Within DFT-PBEsol, Rh self-diffusion along the coincidence interface of Rh(111) with N-terminated WC-type TaN(0001) (16:13 heterointerface supercell, azimuthal angle 13.9°, misfit strain of 1.5% and 1.5% accommodated in TaN) (remark: the same calculation in r2SCAN missed its lab check; an idealized interface; may depend on the cell's width) is found to have a rhodium self-interstitial migration barrier, [1̄01] direction of 1.70 eV and a rhodium self-interstitial migration barrier, [12̄1] direction of 1.70 eV. Rh self-diffusion along the coincidence interface of Rh(111) with O-terminated α-quartz SiO2(0001) (13:4 heterointerface supercell, azimuthal angle 13.9°, misfit strain of -1.5% and -1.5% accommodated in SiO₂) was studied in DFT-r2SCAN (remark: this method missed its lab check; an idealized interface; metastable, as the host can rebuild around the defect), where its rhodium self-interstitial migration barrier, [1̄01] direction equals 2.04 eV and its rhodium self-interstitial migration barrier, [12̄1] direction equals 2.04 eV.